{"compound": "Ge2O3", "space_group": "R-3", "system": "ultrathin sheet, 1-layer", "method": "LDA", "electron affinity [eV]": 2.25}
{"compound": "RhGeO4(100) surface", "space_group": "Cmmm", "system": "thickness t = 12.6 Å", "method": "r2SCAN", "density of states within about 0.2 eV of the Fermi level [states/eV per atom]": 0.524}
{"compound": "FeMnAs", "space_group": "P-62m", "method": "r2SCAN", "density of states within about 0.2 eV of the Fermi level [states/eV per atom]": 0.367, "spin polarisation near the Fermi level [%]": 39.60, "largest spin moment on one atom [μB]": 3.505, "expt.": "FeMnAs (Cu2Sb type, P4/nmm): ordered moment = 3.6 μB (for Mn, M(II) site, mainly Mn)"}
{"compound": "L12 Pt3Ti", "system": "Ce_Ti, 1/8 substitution", "method": "PBEsol+SOC", "density of states within about 0.4 eV of the Fermi level [states/eV per atom]": 0.960}
{"compound": "BiHgAs", "system": "thin film exposing the (11-20) face, thickness ≈ 8 Å", "method": "v2-sregTM", "electron affinity [eV]": 3.83}
{"compound": "MgCdZn2O4", "space_group": "P-42m", "system": "Al substituting for Mg, 1 in 4", "method": "r2SCAN+D3(BJ)-ATM+SOC", "remark": "doubtful", "substitution energy [eV]": -0.80}
{"compound": "HgK4P2(11-20) surface", "space_group": "R-3m", "system": "thickness t = 5.6 Å", "method": "WC", "electron affinity [eV]": 0.44}
{"compound": "spinel ZnSc2O4", "system": "In_Zn, 1/4 substitution", "method": "r2SCAN+D3(BJ)-ATM", "substitution energy [eV]": 1.52}
{"compound": "InCu5", "space_group": "Cmmm", "method": "HSE06", "density of states within about 0.2 eV of the Fermi level [states/eV per atom]": 0.245}
{"compound": "Ga4AgCuVZr", "space_group": "Pmm2", "method": "HSE06", "remark": "doubtful: the cells may be in different spin or electronic states, so their differences needn't come from the stated change", "volume [Å³/atom]": 16.0}
{"compound": "GaIrBaO6", "space_group": "P312", "method": "MACE-MPA-0 (machine-learned potential)", "lowest optical phonon at the zone centre (negative if imaginary) [cm⁻¹]": 67.52}
{"compound": "BaAu3Si", "space_group": "R3", "method": "r2SCAN", "density of states within about 0.4 eV of the Fermi level [states/eV per atom]": 0.326}
{"compound": "Fe4Rh5Zn", "space_group": "P4/mmm", "method": "r2SCAN+rVV10", "net magnetic moment [μB/atom]": 1.81}
{"compound": "PtV2Te6", "space_group": "C2/m", "system": "sheet, 1 layer", "method": "rVV10", "formation energy [eV/atom]": -0.14}
{"compound": "Au2Mn", "space_group": "Pnma", "system": "Zn_Mn, 1/8 substitution", "method": "HISS", "density of states within about 0.4 eV of the Fermi level [states/eV per atom]": 0.263, "spin polarisation near the Fermi level [%]": -1.91, "net spin moment of the cell [μB]": 4.522, "largest spin moment on one atom [μB]": 4.581}
{"compound": "InNb4C2Se", "space_group": "P-6m2", "method": "PET-OMAD-S (machine-learned potential)", "bulk modulus [GPa]": 159}
{"compound": "CoNa3O2(100) surface", "space_group": "P42/mnm", "system": "thickness t = 9.3 Å", "method": "HISS", "calculated band gap [eV]": 2.15}
{"compound": "Sc3Sb2S", "space_group": "P-3m1", "method": "SevenNet-l3i5 (machine-learned potential)", "formation energy [eV/atom]": -1.25}
{"compound": "ZrS2I2", "space_group": "C2/m", "system": "sheet, 4 layers", "method": "HISS+SOC", "electron affinity [eV]": 4.32}
{"compound": "ordered WS1.5Se0.5", "space_group": "P21/m", "system": "ultrathin sheet, 1-layer", "method": "HSE06@PBE", "calculated smallest direct gap [eV]": 2.272}
{"compound": "Ba8CaSe3Te6", "space_group": "P31m", "method": "r2SCAN+D4", "mean electron effective mass [m_e]": 0.40}
{"compound": "IrTiSi", "space_group": "Pnma", "system": "neutral Ti_Ir, 24-atom host supercell", "method": "HISS", "remark": "doubtful: the average over energy may be far from the value at the Fermi level itself, and can even change the other way", "density of states within about 0.4 eV of the Fermi level [states/eV per atom]": 0.360}
{"compound": "Ni4PtSc5(101) surface", "space_group": "P4/mmm", "system": "thickness t = 9.3 Å", "method": "PBEsol", "density of states within about 0.2 eV of the Fermi level [states/eV per atom]": 0.741}
{"compound": "stannite SnCdCu2Se4", "system": "Ta_Sn, 1/4 substitution", "method": "LDA", "calculated gap between filled and empty levels [eV]": 0.000}